At the Boltzmann equation in PET-OMat, on a structure that the potential relaxed and DFT didn't level, NiCO₃ (space group R-3c) (temperature: 300) shows a share of the lattice thermal conductivity that is tunnelling between modes at 300 K by the Boltzmann equation in a learned potential of 2.72 %, a share of the heat-carrying phonons' scattering that is by four-phonon collisions at 300 K by the Boltzmann equation in a learned potential of 6.7 %, a free path beyond which half of the heat is carried at 300 K by the Boltzmann equation in a learned potential of 20.9 nm, a lattice thermal conductivity along a at 300 K by the Boltzmann equation in a learned potential of 11.07 W/(m K), a lattice thermal conductivity along b at 300 K by the Boltzmann equation in a learned potential of 11.07 W/(m K) and a lattice thermal conductivity along c at 300 K by the Boltzmann equation in a learned potential of 11.26 W/(m K). At the PBEsol level, FeCo3Ga4 (space group Im-3m) shows a density of 9.27 g/cm³, an energy above competing phases of 1 meV/atom and a states at Fermi level of 0.36 per eV per atom.